DFT results

Compound; Space group; Case; Functional; Remark; Substitution energy E_sub [eV]
chalcopyrite CdSnAs2; I-42d; Fe substituting for Cd, 1 in 8; r2SCAN meta-GGA; -; 1.0
PbCsCl₂Br; Cmmm; Tl_Pb, 1 in 6; r2SCAN+rVV10; -; 1.3
Zn₆HgTe₇; P1; I_Te (site 1 of 7), 1 in 14; PET-MAD-S 1.6 (machine-learned potential); -; 0.1
ZnCd₅S₄Se₂; P1; Br_S (site 1 of 4), 1 in 8; r2SCAN+D3(BJ)-ATM+SOC; doubtful: it includes the strain energy of another functional's geometry; 1.2
RhCs₃F₆; R3̄; K_Cs (site 1 of 2), 1 in 9; HSE06 hybrid DFT; doubtful: it relaxed to a cell whose proportions differ from the given one's by over 8%; -0.4
ZrSeTe; -; I_Se in a sheet, 1 in 12; r2SCAN+D3(BJ)-ATM; doubtful; 0.3
A15 CoV₃; -; Nb_V, 1 in 24; r2SCAN meta-GGA; -; 0.5
SnSb₂Te₄; R3̄m; Cl_Te (3-fold site), 1 in 16; DFT-LDA; doubtful: it includes the strain energy of another functional's geometry; -0.4
cotunnite hafnium(IV) oxide; Pnma; Sr_Hf, 1 in 16; MS0; doubtful: it includes the strain energy of another functional's geometry; 7.0
ZrCo₂Si₂; I4/mmm; Mo_Co, 1 in 10; r2SCAN+rVV10; -; 2.1
Cd₄SeTe₃; Pc; As_Te (site 2 of 3), 1 in 12; r2SCAN meta-GGA; -; 1.6
Li3SrNb4O12; Im-3; P substituting for O, 1 in 24; r2SCAN meta-GGA; -; 6.3